Computed values

Formula; Symmetry; Case; Functional; Remark; ΔE_sub [eV]
α-tin monoxide; P4/nmm, tetragonal; Sn-site B, site fraction 1/16; r2SCAN+D3(BJ); -; 0.1
CaLaCuTe3; Cmcm; Hg substituting for Cu, 1 in 6; LDA; doubtful: it includes the strain energy of another functional's geometry; 0.7